Within binary-encounter-Bethe (BEB) theory on Hartree-Fock orbitals with an ωB97M-V threshold, gaseous TiMeCl2 (name: dichloro(methyl)titanium) (remark: not checked against measurements; Hartree-Fock's electronic state may differ from DFT's) is found to have a total electron-impact ionization cross section at 10 eV of 0.0940 Å², a total electron-impact ionization cross section at 12 eV of 0.269 Å², a total electron-impact ionization cross section at 15 eV of 1.50 Å², a total electron-impact ionization cross section at 20 eV of 4.61 Å², a total electron-impact ionization cross section at 30 eV of 8.56 Å² and a total electron-impact ionization cross section at 50 eV of 11.7 Å².

Within r2SCAN + transition-state theory with r2SCAN vibrations, a vacancy on the gold sublattice (V_Au) in AlAu [P2_1/m] (cell with β = 92°) (remark: this method missed its lab check on diffusion in compounds; a lower path may exist; the path runs obliquely to this direction) is found to have a log10 of the defect diffusion coefficient D_d in cm²/s at 300 °C across (001) of -12.7.

an N dangling-bond defect (two Si back bonds) near the nitrogen-incorporated SiO2/Si(001) interface (1.9 Å into the amorphous SiO2 from interface 2, total charge 0, reaction: N-H → bare N + H on a nearby anion) was studied in RPBE (remark: one path at one site in one model; not checked against measurements), where its forward barrier height equals 2.95 eV, its energy of the transition state relative to the final state equals 0.65 eV and its E_FS − E_IS equals 2.30 eV.

Within LC-ωPBE-D3(BJ)/SMD//B3LYP-D4, the aqueous reaction CH3COOH + Ga(OH)2(NHGa(OH)2(H2O))(H2O) → Ga(OH)2(OC(O)(CH3))(H2O) + Ga(OH)2(NH2)(H2O) (undissociated molecules at 1 mol/L in pure water, no explicit solvent) (remark: checked against only a few measurements) is found to have a Δ_rG(25 °C) of -26.1 kJ/mol.

an isolated neutral As–Xe atom pair (lowest electronic state found, spin-unrestricted) was studied in scalar-relativistic r2SCAN, where its net number of unpaired electrons at 0.3 Å equals 3, its net number of unpaired electrons at 0.35 Å equals 1, its net number of unpaired electrons at 0.4 Å equals 3, its net number of unpaired electrons at 0.45 Å equals 3, its net number of unpaired electrons at 0.6 Å equals 5 and its net number of unpaired electrons at 0.7 Å equals 3.

gaseous CH3 (name: methyl radical) was studied in ωB97M-V//ωB97X-D3(BJ), where its ΔE_relax (cation, neutral geometry → cation geometry) equals 0.00 eV.

Ta [Im-3m] (under a constant hydrostatic pressure of 8 GPa, in tension along [111], other stresses relaxed, stress and strain counted from the hydrostatic state) was studied in PBEsol, where its true tensile stress at 15% strain equals 20.0 GPa, its true tensile stress at 17.5% strain equals 23.0 GPa and its true tensile stress at 20% strain equals 25.9 GPa.

Within DLPNO-CCSD(T)/CBS//B3LYP-D4 plus ωB97M-V/SMD solvation, the splitting of Si(OH)3-Cl at the Si-Cl bond by F⁻ under aqueous conditions (3 further explicit waters, etchant at 1 mol/L, an alternative to the lowest path found, direct path with no adduct) (remark: this method missed its lab check) is found to have a maximum Gibbs energy rise from the reactants or any minimum to a later transition state at 25 °C of 33.9 kJ/mol.

MoO2Cl2 adsorbed on a full inhibitor layer of thiophene (bound by thiophene → C4H4S*; 2.6 per nm²) on bare Mo(110) surface (1.54 nm² cell, gas at 10 Pa) was studied in transition-state theory on rev-vdW-DF2//r2SCAN+rVV10 (remark: not checked against measurements; with estimated vibrations), where its log10(equilibrium coverage) of the molecularly adsorbed species at 400 °C, as a fraction of sites and with reactions neglected equals -0.8.

Within r2SCAN, Nb,N-codoped polar orthorhombic Hf0.5Zr0.5O2 (Pca2₁) with Nb on 12.5% of cation sites and N on 6.25% of anion sites (stress-free, one quasi-random Hf14Zr14Nb4O60N4 cell, uniform polarization reversal through the tetragonal structure) (remark: the same calculation in r2SCAN+rVV10 missed its lab check; the tetragonal structure is distorted; real films switch at far lower fields) is found to have an intrinsic coercive field from the maximum slope of the switching path, forward of 11.1 MV/cm and an intrinsic coercive field from the maximum slope of the switching path, backward of 12.6 MV/cm.

a van der Waals heterostructure of monolayer WS2 on polar monolayer Al2Se3 (α-In2Se3 structure) (2×2 on √3×√3 cells, rotated by 30°, the polar layer strained to fit, as the polar layer's dipole switches from away from WS2 to toward it) was studied in r2SCAN+rVV10 (remark: not checked against measurements), where its energy change per unit area equals 0.36 meV/Å², its change in electrostatic potential difference (top vacuum minus bottom vacuum) equals 3.975 V, its Δ[E_VBM(WS2) − E_VBM(polar layer)] equals -1.878 eV, its change in conduction band alignment (CBM of WS2 referenced to the polar layer's CBM) equals -1.971 eV and its atom-averaged electrostatic potential shift, WS2 minus polar layer equals 1.972 V.

The reaction CH3S* + H* → MeSH at a full inhibitor layer of methanethiol (bound by MeSH + OH* → CH3S* + H2O; 3.3 per nm²) on amorphous HfO2 film surface with an areal OH density of 6.7/nm² (1.19 nm² cell) was studied in ωB97M-V//r2SCAN+rVV10 (remark: r2SCAN+rVV10 missed its lab check on layers' densities and losses; an unconfirmed saddle; one patch of a glass that a learned potential made), where its activation energy barrier equals 0.92 eV.

Within ωB97X-D3(BJ), gaseous WF5(NHtBu) (name: (tert-butylamido)pentafluorotungsten) is found to have a Hirshfeld charge q(W) of 0.90 e, a minimum Hirshfeld atomic charge q(F) of -0.22 e, a highest q_Hirshfeld among the F atoms of -0.15 e and a Hirshfeld charge on the tert-butylamido ligand of 0.06 e.

An O atom (bonded to 2 In, 1 Ga and 1 Zn; 3.94 Å from the defect) at an O vacancy holding one H (charge +1; as H on metal; the missing O was bonded to 1 In, 1 Ga and 2 Zn; nearest metals Zn at 1.9 Å, Zn at 1.9 Å, In at 2.3 Å, Ga at 2.9 Å and Ga at 3.6 Å) in amorphous oxide with a metal composition of In:Ga:Zn = 1:1:2 was studied in HSE06 on r2SCAN geometries (remark: such values missed their lab check; a learned potential made the glass), where its ¹⁷O C_Q equals -2.63 MHz.

an isolated neutral Mn–Ga atom pair (lowest electronic state found, positive if the Ga end is positive) was studied in scalar-relativistic r2SCAN, where its dipole moment with the atoms 2 Å apart equals -1.30 D and its dipole moment with the atoms 2.2 Å apart equals -1.46 D.

the gas-phase reaction La(OtBu)3 + NH3 → La(NH2)(OtBu)2 + tBuOH was studied in transition-state theory on PBE0-D3(BJ) (remark: not checked against measurements; the saddle lies below the separated products; the reactants first form a complex; the barrier from the reactants' complex may be much higher), where its log10 of the pseudo-first-order rate constant in s⁻¹ at 100 Pa of co-reactant and 200 °C equals -0.4, its log10 of the pseudo-first-order rate constant in s⁻¹ at 100 Pa of co-reactant and 300 °C equals 1.4 and its log10 of the pseudo-first-order rate constant in s⁻¹ at 100 Pa of co-reactant and 400 °C equals 2.7.

Within r2SCAN with HSE06 band edges, the platinum interstitial (Pt_i) in polar orthorhombic ZrO2 (in the growth that favours it most, with chemical potentials relative to the elements of 0 eV for Pt) (remark: a lower state may be missing; not checked against measurements) is found to have an E_form at the VBM (q = +3) of -1.07 eV, an E_form at the VBM (q = +2) of 0.36 eV, an E_form at the VBM (q = +1) of 3.47 eV, an E_form at the VBM (q = 0) of 6.21 eV, an E_form at the VBM (q = -1) of 10.39 eV and an E_form at the VBM (q = -3) of 18.55 eV.

Within LAK on r2SCAN geometries, an In atom (bonded to 6 O; 2.67 Å from the defect) at interstitial H (charge -1; as a hydroxyl; nearest metals In at 2.3 Å, In at 2.7 Å, Zn at 2.8 Å, In at 2.8 Å and Zn at 3.0 Å) in amorphous indium-zinc oxide (1:1 In:Zn) (remark: such values missed their lab check, which had only other elements; a learned potential made the glass; it may ionize in a larger cell; metals trap two of the electrons, and in HSE06 such forms are almost never as stable as charge +1; includes a lasting rearrangement of the glass) is found to have a ¹¹⁵In NMR quadrupolar coupling parameter C_Q of -108 MHz.

Within binary-encounter-Bethe (BEB) theory on Hartree-Fock orbitals with an ωB97M-V threshold, gaseous Te(iPr)2 (name: diisopropyltellurium) (remark: not checked against measurements) is found to have a total electron-impact ionization cross section at 8 eV of 0.216 Å², a total electron-impact ionization cross section at 10 eV of 1.10 Å², a total electron-impact ionization cross section at 12 eV of 2.34 Å², a total electron-impact ionization cross section at 15 eV of 4.44 Å², a total electron-impact ionization cross section at 20 eV of 9.16 Å² and a total electron-impact ionization cross section at 30 eV of 15.8 Å².

Within harmonic transition-state theory on RPBE//rev-vdW-DF2, BO* → B* + O* on Ru/Si-terminated CsCl-type RuSi(110) (remark: the surface itself rearranges) is found to have a decadic logarithm of the forward rate coefficient in s⁻¹ at 200 °C of -15.9, a decadic logarithm of the forward rate coefficient in s⁻¹ at 300 °C of -11.1, a decadic logarithm of the forward rate coefficient in s⁻¹ at 400 °C of -7.7 and a 300 °C reverse rate constant per site at unit coverages, log10(k/s⁻¹) of 4.9.

A Zn atom (bonded to 5 O; to 4 O without the defect; 2.85 Å from the defect) at interstitial H (charge -1; as a hydroxyl; nearest metals Ga at 2.4 Å, Ga at 2.5 Å, Zn at 2.5 Å, Ga at 2.6 Å and In at 2.7 Å) in amorphous phase of InGaZnO4 (3 K/ps quench) was studied in r2SCAN (remark: such values missed their lab check; a learned potential made the glass; metals trap two of the electrons, and in HSE06 such forms are almost never as stable as charge +1; includes a lasting rearrangement of the glass), where its ⁶⁷Zn quadrupolar coupling constant C_Q equals 21.8 MHz and its EFG asymmetry parameter η equals 0.54.

A surface Ru atom (bonded to H and 9 Ru, and to Si of the adsorbate; 1.1 Å below the adsorbate-free surface's top heavy atom) beside reacted SiHCl3 (split into Cl2Si (on O and Ru), H (on Ru) and Cl (on Ru)) on Ru(0001), with a quarter layer of O in hcp hollows (2×2) (coverage 0.99 per nm²) was studied in r2SCAN+rVV10 (remark: other products may be lower), where its bonded Ru–H distance equals 1.81 Å, its shortest Ru–Ru bond length equals 2.61 Å, its maximum Ru–Ru bond length equals 2.75 Å and its length of the Ru-Si bond to the adsorbed species equals 2.38 Å.

the gas-phase reaction Hf(MeCp)2(CH3)2 + B(OH)(OSiH3)2 → Hf(OB(OSiH3)2)(MeCp)(CH3)2 + MeCpH (second reactant: a molecular model of boron's hydroxyl; surface modeled: silica; MeCpH: 1-methylcyclopentadiene) was studied in ωB97M-V//ωB97X-D3(BJ) (remark: not checked against measurements; part of the path wasn't followed, so the barrier may be higher), where its 298 K activation enthalpy for the singlet channel measured from the separated-reactant asymptote equals 79.7 kJ/mol.

Within DLPNO-CCSD(T)/CBS//B3LYP-D4 plus ωB97M-V/SMD solvation, the cleavage of the Si–Sn bond by aqueous F⁻ in the SiH2(OH)-SnH3 cluster model of SiGeSn (3 further explicit waters, etchant at 1 mol/L, direct path with no adduct) (remark: this method missed its lab check; the change with temperature is unreliable; a lower path may exist) is found to have a common logarithm of the transition-state theory (TST) rate per bond per second in 1 molar etchant at 80 °C of 3.1.